First-principles data

compound  functional  remark  result  observed
Im-3m W(110) on Fd-3m ZnAl2O4(110)  r²SCAN+rVV10 with HSE06 band edges  this method failed a lab check: a barrier's change between two metals on one substrate  electron barrier 2.24 eV; hole barrier 3.80 eV  -
W(110) on YF3(111) (β-YF3 structure)  r²SCAN+rVV10 with HSE06 band edges  -  electron barrier 3.70 eV  -
P6_3/mmc Hf(0001)/R-3m Al4C3(0001) interface  r²SCAN+rVV10 with HSE06 band edges  this method failed a lab check: a barrier's change between two metals on one substrate  electron barrier 1.12 eV; hole barrier 1.02 eV  -
P6_3/mmc Re(10-11)/C2/c SrAl4O7(110) interface, lattice match 2  r²SCAN+rVV10 with HSE06 band edges  this method failed a lab check: a barrier's change between two metals on one substrate  electron barrier 1.66 eV; hole barrier 3.93 eV  -
TiN(001) coating on HfO2(110) (polar orthorhombic hafnia type)  r²SCAN+rVV10 with HSE06 band edges  -  electron barrier 1.99 eV  TiN on HfO2 (monoclinic): Schottky barrier for electrons = 2 eV (film, XPS and XAS)
Fm-3m Ni(110)/P2_1/m HfS3(001) interface  r²SCAN+rVV10 with HSE06 band edges  this method failed a lab check: a barrier's change between two metals on one substrate  electron barrier 0.169 eV; hole barrier 1.77 eV  -
NiGa on InAlAs2(001)  r²SCAN with HSE06 band edges  this method failed a lab check: a barrier's change between two contacts on one III–V crystal; this method failed a lab check: a barrier's change between two nitrides or other such compounds on Si or Ge  electron barrier 0.563 eV; hole barrier 0.797 eV  -
Au(111) coating on rock salt-type LiF(001)  r²SCAN+rVV10 with HSE06 band edges  -  electron barrier 7.14 eV  -
Fm-3m Pd(111)/C2/m HgCdO2(11-1) interface, lattice match 2  r²SCAN+rVV10 with HSE06 band edges  this method failed a lab check: a barrier's change between two metals on one substrate  electron barrier 0.281 eV; hole barrier 1.57 eV  -
Sb(0001) coating on zircon-type ZrSiO4(101)  r²SCAN+rVV10 with HSE06 band edges  -  electron barrier 3.77 eV  -
Pm-3m ScPt3(110) on F-43m CdS(110)  r²SCAN+rVV10 with HSE06 band edges  this method failed a lab check: a barrier's change between two metals on one substrate  electron barrier 0.193 eV; hole barrier 1.92 eV  -
Yb on CdTe(110)  r²SCAN with HSE06 band edges  this method failed a lab check: a barrier's change between two contacts on one III–V crystal; this method failed a lab check: a barrier's change between two nitrides or other such compounds on Si or Ge  electron barrier -0.214 eV; hole barrier 1.46 eV  -
Ag(111) coating on bismite-type Bi2O3(−101)  r²SCAN+rVV10 with HSE06 band edges  -  electron barrier 1.55 eV  -
Fm-3m Cu(100) on I-43m Li3NbO4(100)  r²SCAN+rVV10 with HSE06 band edges  this method failed a lab check: a barrier's change between two metals on one substrate  electron barrier 1.35 eV; hole barrier 4.14 eV  -
Fm-3m YSb(100)/C2/c Bi2Se3O10(110) interface  r²SCAN+rVV10 with HSE06 band edges  this method failed a lab check: a barrier's change between two metals on one substrate  electron barrier 0.294 eV; hole barrier 4.40 eV  -
Fm-3m HoTe(100) on Pnma Mg2SiO4(100)  r²SCAN+rVV10 with HSE06 band edges  this method failed a lab check: a barrier's change between two metals on one substrate; 4f levels left out  electron barrier 2.39 eV; hole barrier 4.39 eV  -